{"compound": "cubic iridium (Ir)", "space_group": "Fm-3m, No. 225", "system": "F-O pair (both atoms off-center substitutionals on Ir sites), 108-site supercell, 2.28 Å apart, on lattice sites 2.72 Å apart, sharing no host neighbours, F beside 2 Ir, O beside 3 Ir", "method": "r2SCAN", "shortest O-Ir distance [Å]": 1.99, "displacement of O off the lattice site [Å]": 1.18}
{"compound": "amorphous In-Ga oxide (In:Ga = 1:2)", "system": "O atom (bonded to 2 In and 2 Ga at 2.00 to 2.22 Å), defect-free, quenched sample 4", "method": "LAK on r²SCAN geometries", "remark": "such values missed their lab check; a learned potential made the glass", "quadrupole coupling C_Q of ¹⁷O [MHz]": 1.58}
{"compound": "orthorhombic dinickel silicide (Ni2Si)", "space_group": "Pnma, No. 62", "system": "added Mg atom, having taken the site of one Ni, which it pushed off", "method": "r2SCAN", "Bader charge of Mg [e]": 1.63, "magnetic moment of Mg [μB]": 0, "relaxation volume [Å³]": 25.0, "shortest Mg-Si distance [Å]": 2.55, "shortest Mg-Ni distance [Å]": 2.59}
{"compound": "bare Rh(111) surface", "system": "band of the antisymmetric In-C stretch of CH3 bonded to In (one mode per cell) at the reacting site after the step InMe3 → InMe2* + Me*, 1.0 nm² cell", "method": "r²SCAN+rVV10", "remark": "not checked against measurements; the product may have lower forms", "infrared intensity (per cell, field normal to the surface) [km/mol]": 1.4}
{"compound": "wurtzite AlN with B on 16.7% of the cation sites and Lu on 16.7% of the cation sites", "system": "stress-free, one quasi-random Al32B8Lu8N48 cell, uniform polarization reversal through the layered hexagonal structure", "method": "r2SCAN", "remark": "not checked against measurements", "switching barrier [meV per formula unit]": 255.8, "energy of the reversed state relative to the start, with the dopants left in place [meV per formula unit]": -15.8, "spontaneous polarization (half the charge switched along c) [μC/cm²]": 123.2}
{"compound": "Ti-O bond breaking by H3PO4(aq) in TiO2 modeled as a Ti(OH)F2-OTi(OH)3 cluster", "system": "3 further explicit waters, etchant at 1 mol/L, a second alternative to the lowest path found, a path on which the metal first binds the new group", "method": "LC-ωPBE-D3(BJ)/SMD//B3LYP-D4", "remark": "this method missed its lab check; the metal has fewer neighbors than in many solids, so may react far more easily than its film; the metal may hold too few waters; ωB97M-V's barriers on metals are below measured ones; forms with a further bridge, which can be much lower, were left out", "Gibbs energy barrier at 25 °C (largest rise from the reactants or any minimum reached first) [kJ/mol]": 65.4}
{"compound": "non-crystalline Ga-Zn oxide of metal composition Ga:Zn = 2:1", "system": "O atom (bonded to 3 Ga; 3.64 Å from the defect) (the lower in coupling of 2 such) at interstitial H (charge +1; as a hydroxyl; nearest metals Ga at 2.3 Å, Ga at 2.4 Å, Ga at 2.6 Å, Ga at 3.3 Å and Ga at 3.3 Å)", "method": "HSE06 on r²SCAN geometries", "remark": "such values missed their lab check; a learned potential made the glass; the sign means little, as η is near 1", "quadrupole coupling C_Q of ¹⁷O [MHz]": 4.42}
{"compound": "zinc(II) oxide (ZnO)", "system": "aluminum–copper complex (Al_Zn–Cu_Zn), charge 0, atom: Al with 4 O at 1.75 to 1.80 Å, part of the defect", "method": "r²SCAN ΔSCF", "remark": "such values missed their lab check, which had only other elements", "core-level Al 2p binding-energy shift (relative to Al on Zn's site at charge +1) [eV]": -0.62, "initial-state part of the Al 2p shift (relative to Al on Zn's site at charge +1) [eV]": -0.61, "final-state (screening) part of the Al 2p shift (relative to Al on Zn's site at charge +1) [eV]": -0.01}
{"compound": "3C-silicon carbide", "system": "vacancy on the carbon sublattice, net spin 0 μB at charge +2 and 1 μB at charge +1", "method": "r²SCAN + one-dimensional multiphonon theory with HSE06 coupling", "remark": "from an extrapolated curve; other routes probably dominate; such values missed their lab check badly, and real capture can be far faster", "direct multiphonon capture cross-section at 300 K (electron capture at charge +2) [cm²]": 2.2e-18}
{"compound": "clean Si(001)-(2×1) terraces separated by rebonded SB steps", "system": "reaction SbH3(g) → SbH2* + H* (dissociative adsorption) at the two atoms of the upper terrace's last dimer (bare Si and bare Si), 4.73 nm² cell", "method": "RPBE//r²SCAN+rVV10", "remark": "not checked against measurements; the steps were kept buckled, though a level form with spins is lower in some methods", "reaction energy (from the separated reactants to the product) [eV]": -1.95}
{"compound": "GaF3 bulk phase", "space_group": "R-3c", "system": "etch reaction GaF3(s) + CO(g) → GaF3(CO)(g)", "method": "r²SCAN+rVV10", "overall reaction energy per atom removed [eV]": 2.31}
{"compound": "non-crystalline Ga-Zn oxide of metal composition Ga:Zn = 1:5", "system": "O atom (bonded to 4 Zn at 1.93 to 2.04 Å), defect-free, quenched sample 5", "method": "LAK on r²SCAN geometries", "remark": "such values missed their lab check; a learned potential made the glass", "quadrupole coupling C_Q of ¹⁷O [MHz]": 1.60}
{"compound": "polar orthorhombic (Pca21) HfO2 with Gd on 6.25% of the cation sites and compensating vacancies on 1.56% of the O sites", "system": "(001) film at +3% biaxial strain, one quasi-random Hf30Gd2O63 cell, uniform polarization reversal with oxygen crossing the cation planes, through Pbcm", "method": "PBEsol", "remark": "not checked against measurements", "switching barrier [meV per formula unit]": 169.3, "energy of the reversed state relative to the start, with the dopants left in place [meV per formula unit]": 5.0, "spontaneous polarization (half the charge switched along c) [μC/cm²]": 72.7}
{"compound": "TaSi2", "space_group": "P6222", "system": "H trapped at a vacancy of Si", "method": "r²SCAN+rVV10 on rescaled r²SCAN geometries", "remark": "not checked against measurements", "log10 of the vacancies per host atom needed to trap half of the H (100 °C)": -14.3, "log10 of the vacancies per host atom needed to trap half of the H (400 °C)": -8.2, "log10 of the vacancies per host atom needed to trap half of the H (800 °C)": -5.4}
{"compound": "substitutional platinum on an tantalum site in a-TaC", "system": "mean over sites", "method": "RPBE on r²SCAN geometries", "remark": "not checked against measurements; a learned potential made the glass", "substitution energy (against bulk Pt and bulk Ta) [eV]": 1.95}
{"compound": "antiferrodistortive STO", "system": "titanium-site gold, net spin 1 μB at charge 0 and 0 μB at charge -1", "method": "HSE06", "remark": "one charge is never the lowest (negative U); depends on the cell's size; may include a distortion of the host itself; such barriers missed their lab check, and real ones can be far lower", "classical capture barrier from the configuration-coordinate curves (electron capture at charge 0) [eV]": 0.03, "Marcus capture barrier (electron capture at charge 0) [eV]": 0.03, "classical capture barrier from the configuration-coordinate curves (hole capture at charge -1) [eV]": 0.10, "Marcus capture barrier (hole capture at charge -1) [eV]": 0.07}
{"compound": "m-zirconium dioxide", "system": "germanium–yttrium complex (Ge_Zr–Y_Zr), charge -1", "method": "r2SCAN", "remark": "such values missed their lab check, which had only other elements", "initial-state Zr 3d binding-energy shift from the perfect crystal (one atom 2.9 Å from the defect's centre) [eV]": -0.42, "initial-state Zr 3d binding-energy shift from the perfect crystal (one atom 3.1 Å from the defect's centre) [eV]": -0.20, "initial-state Zr 3d binding-energy shift from the perfect crystal (one atom 4.7 Å from the defect's centre) [eV]": -0.34}
{"compound": "substrate-free Hf0.5Zr0.5O2 film 6 cation layers thick, cut parallel to the (-111) plane of the monoclinic P21/c crystal", "system": "Hf and Zr in alternate planes, with 2 H2O taken up on each face per 44 Å² cell", "method": "PBEsol on r²SCAN+rVV10 geometries", "remark": "the same calculation in r2SCAN+rVV10 missed its lab check", "surface energy (mean of both faces, relative to the crystal and free H2O at 0 K) [J/m2]": 0.2, "energy change from the bare film (per H2O taken up, negative if favorable) [eV]": -1.315}
{"compound": "atomic N adsorbed on AlN(10-10), with one F on each top Al and one H on each top N", "system": "coverage 1.08 per nm²", "method": "r²SCAN+rVV10", "remark": "a bond of the surface opens", "shortest bond from adsorbate N to surface Al [Å]": 1.92, "shortest bond from adsorbate N to surface N [Å]": 1.39}
{"compound": "amorphous Ga-Zn oxide (Ga:Zn = 1:2)", "system": "O atom (of a hydroxyl; neighbours Zn at 1.99 Å (which has 4 O), Zn at 2.01 Å (4 O), Zn at 2.03 Å (5 O); H at 0.985 Å; 0.99 Å from the defect) at interstitial H (charge +1; as a hydroxyl; nearest metals Zn at 2.4 Å, Zn at 2.4 Å, Zn at 2.4 Å, Ga at 2.6 Å and Zn at 2.8 Å)", "method": "HSE06 on r²SCAN geometries", "remark": "such values missed their lab check; a learned potential made the glass; includes a lasting rearrangement of the glass", "quadrupole coupling C_Q of ¹⁷O [MHz]": -5.23, "field-gradient asymmetry η": 0.29}
{"compound": "surface-hydroxylated α-Al2O3(0001) with bridge-bonded OH at an areal density of 15.3 nm⁻²", "system": "band of the Hf-Cl stretch of Cl bonded to Hf (one mode per cell) at the reacting site before the step O-H* + (O)2HfCl2* → (O)3HfCl* + HCl (earlier: HfCl4 binds at O-H and loses Cl as HCl, then the grafted group loses Cl as HCl to another O-H), 1.4 nm² cell", "method": "PBEsol", "remark": "such values missed their lab check in r2SCAN+rVV10; less sure, as it couples to atoms that were held", "harmonic wavenumber [cm-1]": 327}
{"compound": "non-crystalline In-Ga oxide of metal composition In:Ga = 3:1", "system": "H atom (neighbours Ga at 1.69 Å (which has 4 O), In at 2.30 Å (5 O), In at 2.32 Å (5 O); nearest O at 2.66 and 2.72 Å) at an O vacancy holding one H (charge +1; as H on metal; the missing O was bonded to 3 In and 1 Ga; nearest metals Ga at 1.8 Å, In at 2.2 Å, In at 2.3 Å, In at 2.8 Å and Ga at 3.4 Å)", "method": "r2SCAN", "remark": "such values missed their lab check, which had only other elements; a learned potential made the glass", "quadrupole coupling C_Q of ²H [MHz]": 0.050, "field-gradient asymmetry η": 0.31}
{"compound": "H3O⁺-assisted cleavage of the Si–Ge bond by HF in water for the SiH2(GeH3)-GeH3 cluster model of SiGe", "system": "3 further explicit waters, etchant at 1 mol/L, its parts already together, associative path", "method": "LC-ωPBE-D3(BJ)/SMD//B3LYP-D4", "remark": "this method missed its lab check; no saddle was found, so a constrained structure stands in for it; in ωB97M-V/SMD it lies below a neighboring minimum, so is no barrier from that side", "Gibbs energy of the second transition state relative to the separated reactants (Si-Ge breaks, 25 °C) [kJ/mol]": 150.0}
{"compound": "O vacancy decorated with 2 F atoms near the (001) interface of monoclinic HfO2 on amorphous SiO2", "system": "0.7 Å into the monoclinic HfO2 from interface 1", "method": "HSE06", "remark": "one site in one model", "net spin moment (charge state +1) [μB]": 1, "largest Hirshfeld spin of one atom, on O (charge state +1) [μB]": 0.83}
{"compound": "hexagonal lanthana", "space_group": "P-3m1, No. 164", "system": "lanthanum-site copper, charge -1, spin 1/2, about Cs symmetry, nucleus: O with 1 Cu at 1.93 Å and 3 La at 2.37 to 2.49 Å, 1.93 Å from the atom with the most spin, mean of 2 alike", "method": "HSE06", "net p spin on the atom (in its PAW sphere) [electrons]": 0.054}
{"compound": "single Co adatom on Cu(111) with 0.25 ML Sb substituted into the top layer", "method": "r²SCAN+rVV10", "remark": "the added element's arrangement is assumed", "distance to the nearest Cu atom (at the easiest hop's saddle) [Å]": 2.26, "height above the clean surface's outermost atom (at the easiest hop's saddle) [Å]": 1.25, "Bader charge (at the easiest hop's saddle) [e]": 0.30, "magnitude of its Hirshfeld spin moment (at the easiest hop's saddle) [μB]": 2.06}
{"compound": "Si-O bond scission in Si(CH3)(OH)2-OSi(OH)3 (low-k SiCOH cluster model) by aqueous HF2⁻ in the presence of NH4⁺", "system": "3 further explicit waters, etchant at 1 mol/L, its parts already together, associative path", "method": "PBE0-D3(BJ)/SMD//B3LYP-D4", "remark": "this method missed its lab check", "Gibbs energy of the third intermediate relative to the separated reactants (adduct, 25 °C) [kJ/mol]": 48.8, "Gibbs energy of the product complex relative to the separated reactants (25 °C) [kJ/mol]": 4.1}
{"compound": "cubic ordered Mg0.125Zn0.875Se", "space_group": "F-43m, No. 216", "system": "magnesium-site barium, an ordered alloy", "method": "DD-RSH-CAM", "remark": "a charge may not be stable", "transition level above valence band (+2/+1) [eV]": 0.13, "transition level below conduction band (+2/+1) [eV]": 3.07}
{"compound": "monoclinic hafnia", "system": "yttrium–vacancy complex (Y_Hf–V_O), in its lowest form at each charge", "method": "DD-r²SCAN", "remark": "not checked against measurements", "relaxation volume (charge 0) [Å³]": 4.6}
{"compound": "TiN(001)–amorphous HfO2–TiN(001) junction", "system": "Ti atom (bonded to 1 O at 2.01 Å and 5 N at 2.05 to 2.14 Å; bonded to the added O; in the electrode's outer plane) at interstitial O (1.9 Å into the amorphous HfO2 from the electrode's outer plane) in a stack", "method": "LAK ΔSCF on r²SCAN geometries", "remark": "atoms' shifts narrowly missed their lab check; one small model of the interface; the stack has a lower, rebuilt form; includes a wider rearrangement of the stack; atoms move off their sites", "core-level Ti 2p3/2 binding energy (from the Fermi level, calibrated to one measured line) [eV]": 455.07, "core-level Ti 2p binding-energy shift (relative to the mean line inside the electrode without the defect) [eV]": 0.02}
{"compound": "Ru(0001) clean surface", "system": "reaction Pt(MeCp)Me3 → Pt(MeCp)Me2* + Me* (dissociative adsorption), 1.01 nm² cell", "method": "r²SCAN+rVV10", "remark": "this method missed its lab check on barriers; a barrierless path may exist; a higher saddle may lie on the way; a lower path may exist; the path was followed in a higher electronic state", "activation barrier (from the adsorbed state) [eV]": 0.90, "overall barrier (largest rise from any state to a later one) [eV]": 0.90}
{"compound": "NaCl-type GaN with 8.33% Li and 16.7% Ti substitution on the cation sublattice", "system": "stress-free, one quasi-random Ga36Ti8Li4N48 cell", "method": "LDA", "remark": "the same calculation in r2SCAN+rVV10 missed its lab check", "energy relative to the wurtzite phase [meV per formula unit]": 473.6}